First-principles data

cubic AlRu (space group Pm-3m, cubic), unsupported (111) film with a thickness of 0.78 nm, made, 9-atomic-layer slab, Al termination on both surfaces, ordered Cl overlayer adsorbed on the upper one at a coverage of 6.5 atoms/nm², 300 K, current ∥ [1-21]
functional: PBEsol on rescaled r2SCAN geometries
remark: not checked against measurements
conductivity ratio σ/σ<sub>bulk</sub> assuming equal, constant relaxation times: 0.223

tetragonal Al<sub>2</sub>Cu (space group I4/mcm, tetragonal), freestanding NW (wire axis ∥ [100], D = 1.35 nm), periodic Al<sub>40</sub>Cu<sub>20</sub> cell of 60 atoms, current parallel to the wire, at 300 K
functional: r2SCAN meta-GGA
remark: not checked against measurements; partly reconstructed from the ideal cut
conductivity ratio σ/σ<sub>bulk</sub> assuming equal, constant relaxation times: 0.180